First-principles data

According to LDA, double perovskite MgLa₂TiO₆ (under +0.75% shear between [010] and [100]) has a theoretical band gap of 3.37 eV.
At the r²SCAN level, CrMn₂S₃ in C2/m, monoclinic shows a magnetic moment of 0.17 Bohr magnetons per atom.